- HfSSe, sheet: PBE+SOC ionisation energy 5.62 eV